Calculated properties

Q: What does r²SCAN give for CsCl-type RuSi (100)?
A: The work function is 4.67 eV.